Calculations on adsorbed atomic Br on the (110) surface of cubic Mo (molybdenum) (Im-3m, no. 229) (unreconstructed, with the step along [1-11], on the vicinal (5 4 -1) surface with terraces 11.5 Å wide, one Br per 8.1 Å of step, with Br at the step, bonded to 2 Mo of the step's edge) with r2SCAN+rVV10 on rescaled PBEsol geometries (remark: not checked against measurements) yield a ΔE vs. lowest-energy terrace site of -0.29 eV. With PBEsol, we obtain for adsorbed atomic P on the (111) surface of Cu (Fm-3m) (unreconstructed, with the B step (close-packed, with a triangular microfacet), on the vicinal (332) surface with terraces 11.7 Å wide, one P per 7.6 Å of step, with P at the step, bonded to 1 Cu of the step's foot, 2 Cu of the step's edge and 2 Cu of the terrace) (remark: not checked against measurements) a ΔE vs. lowest-energy terrace site of -0.79 eV.